| compound | system | theory | remark | infrared intensity (per cell, field normal to the surface) [km/mol] |
|---|---|---|---|---|
| alpha-cristobalite SiO₂ (101) surface carrying 4.9 × 10¹⁴ single silanols/cm² | band of the Si-O stretch of OH bonded to Si (one mode per cell) at the reacting site after the step Zr-O-H* + Hf(NMe2)4 → Zr-O-Hf(NMe2)3* + HNMe2 (earlier: ZrCl4 binds at O-H and loses Cl as HCl, then H2O replaces the grafted group's Cl with OH, releasing HCl (three times)), slab model with a cell area of 1.6 nm² | rev-vdW-DF2 | not checked against measurements; the product may have lower forms | 5.2 |
| Si(110) with adsorbed H covering the rest of the surface | band of the Si-H stretch of SiH bonded to three Si (mixed with the As-H stretch of AsH2 bonded to Ge; 2 modes per cell) at the reacting site after the step AsH3(g) → AsH2* + H* (at two bonded surface atoms (bare Ge and bare Ge)), slab model with a cell area of 1.3 nm² | r2SCAN+rVV10 | not checked against measurements; the product may have lower forms | 12 |
| β-Si₃N₄(0001) with NH₂ and NH coverages of 6.0 and 6.0 nm⁻² | band of the scissor of NH2 bonded to Si (mixed with the scissor of NH2 bonded to Hf; 3 modes per cell) at the reacting site before the step N-H* + N-Hf(NH2)3* → (N)2Hf(NH2)2* + NH3 (earlier: HfCl4 binds at N-H and loses Cl as HCl, then NH3 replaces the grafted group's Cl with NH2, releasing HCl (three times)), slab model with a cell area of 1.5 nm² | rev-vdW-DF2 | not checked against measurements | 70 |